Computed values

We ran DFT (PBEsol) on ordered InAs0.8Sb0.2 (Cm) and found that its enthalpy of formation is -0.2 eV per atom.